DFT results

Ag3Sc3TiS8 in R-3m, holes by r2SCAN + spin-orbit coupling (remark: The undoped crystal's own electrons and holes change the coefficient by 10 μV/K or more up to 10¹⁹ per cm³ at 900 K, and the second set's often at heavier doping and lower temperature too. Those values hang on the gap, and on giving electrons and holes the same relaxation time. r2SCAN usually makes a gap too narrow. HSE06 gives these bands a gap of 1.61 eV) => Seebeck coefficient at 600 K (doping 1e+18 per cm³) 703 μV/K, Seebeck coefficient at 600 K (doping 1e+19 per cm³) 508 μV/K, Seebeck coefficient at 600 K (doping 1e+20 per cm³) 311 μV/K, Seebeck coefficient at 600 K (doping 1e+21 per cm³) 120 μV/K
SrCaO2 in R-3m, holes by r2SCAN + spin-orbit coupling => Seebeck coefficient at 600 K (doping 1e+18 per cm³) 793 μV/K, Seebeck coefficient at 600 K (doping 1e+19 per cm³) 595 μV/K, Seebeck coefficient at 600 K (doping 1e+20 per cm³) 399 μV/K, Seebeck coefficient at 600 K (doping 1e+21 per cm³) 219 μV/K
Ba₅Sb₄ in Cmce, conduction electrons by HSE06 + spin-orbit coupling => Seebeck coefficient at 600 K (doping 1e+18 per cm³) -547 μV/K, Seebeck coefficient at 600 K (doping 1e+19 per cm³) -546 μV/K, Seebeck coefficient at 600 K (doping 1e+20 per cm³) -351 μV/K, Seebeck coefficient at 600 K (doping 1e+21 per cm³) -152 μV/K
YCuHfS4 in Imma, electrons by HSE06 + spin-orbit coupling => Seebeck coefficient at 600 K (doping 1e+18 per cm³) -442 μV/K, Seebeck coefficient at 600 K (doping 1e+19 per cm³) -250 μV/K, Seebeck coefficient at 600 K (doping 1e+20 per cm³) -98 μV/K
AgTaO3 in R-3c, holes by HSE06 + spin-orbit coupling => Seebeck coefficient at 600 K (doping 1e+18 per cm³) 854 μV/K, Seebeck coefficient at 600 K (doping 1e+19 per cm³) 656 μV/K, Seebeck coefficient at 600 K (doping 1e+20 per cm³) 458 μV/K, Seebeck coefficient at 600 K (doping 1e+21 per cm³) 262 μV/K
Ca2ZnN2 in I4/mmm, holes by r2SCAN + spin-orbit coupling (remark: The undoped crystal's own electrons and holes change the coefficient by 10 μV/K or more up to 10¹⁹ per cm³ at 900 K, and the second set's often at heavier doping and lower temperature too. Those values hang on the gap, and on giving electrons and holes the same relaxation time. r2SCAN usually makes a gap too narrow. HSE06 gives these bands a gap of 1.63 eV) => Seebeck coefficient at 600 K (doping 1e+18 per cm³) 686 μV/K, Seebeck coefficient at 600 K (doping 1e+19 per cm³) 490 μV/K, Seebeck coefficient at 600 K (doping 1e+20 per cm³) 294 μV/K, Seebeck coefficient at 600 K (doping 1e+21 per cm³) 116 μV/K
ScTiTaO6 in P42nm, electrons by HSE06 + spin-orbit coupling => Seebeck coefficient at 600 K (doping 1e+18 per cm³) -752 μV/K, Seebeck coefficient at 600 K (doping 1e+19 per cm³) -553 μV/K, Seebeck coefficient at 600 K (doping 1e+20 per cm³) -356 μV/K, Seebeck coefficient at 600 K (doping 1e+21 per cm³) -163 μV/K
K₂Mg₅Sn₃ in I4/mmm, p-type conduction by r2SCAN + spin-orbit coupling (remark: The undoped crystal's own electrons and holes change the coefficient by 10 μV/K or more up to 10²¹ per cm³ at 300 K, up to 10²¹ at 600 K and up to 10²¹ at 900 K, and the second set's often at heavier doping and lower temperature too. Those values, of which some even have their sign reversed, hang on the overlap, and on giving electrons and holes the same relaxation time. r2SCAN can close a real gap. HSE06 gives these bands no gap) => Seebeck coefficient at 600 K (doping 1e+18 per cm³) -29 μV/K, Seebeck coefficient at 600 K (doping 1e+19 per cm³) -28 μV/K, Seebeck coefficient at 600 K (doping 1e+20 per cm³) -20 μV/K, Seebeck coefficient at 600 K (doping 1e+21 per cm³) 34 μV/K